the second intermediate in the aqueous cleavage of the Si-N bond of Si(NH2)3-NHSi(CH3)3 (a cluster model of SiCN) by water (helped by H3PO4), 3 further explicit waters, etchant at 1 mol/L, associative path; at this point: adduct by ωB97M-V/SMD//B3LYP-D4 => Si(central)–N(leaving) Wiberg index 0.71, q_IAO(central Si) 1.73 e, partial charge on the leaving nitrogen from intrinsic atomic orbital analysis -1.16 e, Wiberg bond order of the new Si–O bond 0.70